| Crystal | Symmetry | Functional | Result |
|---|---|---|---|
| K3Ag3P2 | No. 166 | r2SCAN+D4 | ΔHf -0.37 eV per atom |
| SrAu4ZnIn | No. 119 | GAM | average volume per atom 22.3 Å3/atom |